Simulation summary

DFT (r2SCAN) gives Zn2SSe (P-4m2) a structural energy difference relative to the P3m1 form of -5.77 meV/atom. hybrid DFT (HSE06) gives monoclinic V5Ga (#10) a N(E) within ~0.4 eV of EF of 0.590 states/eV per atom. DFT (r2SCAN) gives orthorhombic BeMg3Se2Te2 (#25) (remark: without LO-TO splitting) a highest optical phonon frequency at Γ of 454 cm⁻¹. DFT (r2SCAN) gives trigonal TiMoGeC3 (#156) (+1.6% biaxial strain in the (0001) plane, other dimensions held) a N(E) within ~0.4 eV of EF of 0.179 states/eV per atom, an elastic strain energy of 9.455 meV/atom and a mean in-plane stress σ∥ (positive = tensile) of 7.152 GPa. DFT (LDA) predicts that cubic Rh7Ga (#225) (on the lattice of Co7Ga) (remark: doubtful) has a N(E) within ~0.2 eV of EF of 0.817 states/eV per atom. hybrid DFT (HSE06) gives trigonal In3AlGa2Sb6 (#157) an atomic volume of 32.0 Å³/atom. DFT (r2SCAN) gives tetragonal RbKSr2Sb2 (#99) an a-axis lattice constant of 5.649 angstrom, a c lattice constant of 8.495 angstrom, a density ρ of 3.329 g/cm3, an average nearest-neighbor distance ⟨dNN⟩ of 3.400 angstrom and an average distance from Sr to its 4 nearest neighbors of 3.316 angstrom. BEEF-vdW gives tetragonal MoRu2Si (#123) a N(E) within ~0.2 eV of EF of 0.620 states/eV per atom and a ⟨vF⟩ of 4.987 10⁵ m/s. hybrid DFT (HSE06) predicts that rhombohedral Sc2In2S (#166) (-1.5% uniaxial strain along [11-20], other dimensions held) has a N(E) within ~0.2 eV of EF of 0.486 states/eV per atom, an elastic strain energy of 1.867 meV/atom and a σ_uniaxial (tensile > 0) of -1.764 GPa. rVV10 predicts that orthorhombic RhGaS (#31) has a computed minimum direct band gap of 0.565 eV. DFT (PBEsol) predicts that orthorhombic KCuS (#63) has an atomic volume of 21.0 Å³/atom. DFT (PBEsol) predicts that tetragonal Cs4Cu3AgPo4 (#121) (remark: doubtful: the cell and its end members may not have kept one structure) has an enthalpy of mixing ΔH_mix from the P4/nmm end members CsAgPo and CsCuPo of 6.064 meV/atom. DFT (PBEsol) predicts that WMo2Al (P42/mmc) has a formation energy per atom of -0.19 eV/atom. r²SCAN+D3(BJ)-ATM predicts that rhombohedral KScSeTe (#160) has a mean high-frequency relative permittivity of 6.626 and a directionally averaged long-wavelength refractive index of 2.574. r²SCAN+D3(BJ) gives orthorhombic boron sulfide (B2S3) (#36) (+1% uniaxial strain along [100]) a static k value of 8.0. r²SCAN+rVV10+SOC gives orthorhombic Ti6HfNb2In3 (#65) (+2.4% biaxial strain in the (001) plane) an atomic volume of 18.8 Å³/atom.